Computed values

## Si(100)-(2×1), with one H on each dimer atom, band of the symmetric Si-Cl stretch of Cl bonded to Si (mixed with the motion of the slab's own bonds; Si-Si stretch of Si bonded to three Cl and Si; one mode per cell) at the reacting site after the step Si-H* + SiCl4 → Si-SiCl3* + HCl, 1.2 nm² cell
rev-vdW-DF2 results
remark: the product may have lower forms; less sure, as it couples to atoms that were held
wave number (harmonic): 375 cm⁻¹

## hydroxylated m-HfO2(-111) with 2.3 terminal and 2.3 bridging OH groups per nm², band of the C-C stretch of CH bonded to two C (mixed with the bend of CH bonded to two C; the highest in wavenumber of 3 such; 2 modes per cell) at the reacting site after the step OH* + aniline → NHPh* + H2O, 1.3 nm² supercell
rev-vdW-DF2 results
remark: such values missed their lab check in r2SCAN+rVV10; the product may have lower forms
ω_harm (intensity-weighted mean): 1580 cm⁻¹

## low-cristobalite SiO2(101) (single-silanol coverage: 4.9 nm⁻²), band of the symmetric C-H stretch of CH3 bonded to Si (2 modes per cell) at the reacting site after the step O-H* + SiMe3Cl → O-SiMe2Cl* + CH4, 1.6 nm² supercell
DFT (PBEsol) results
remark: such values missed their lab check in r2SCAN+rVV10; the product may have lower forms
ω_harm (intensity-weighted mean): 2950 cm⁻¹

## β-Si3N4(0001) with 6.0 NH2 and 6.0 NH per nm², band of the Si-N stretch of NH2 bonded to Si (mixed with the motion of the slab's own bonds; 3 modes per cell) at the reacting site before the step N-H* + MoCl5 → N-MoCl4* + HCl, 1.5 nm² cell
rev-vdW-DF2 results
remark: such values missed their lab check in r2SCAN+rVV10
ω_harm (intensity-weighted mean): 808 cm⁻¹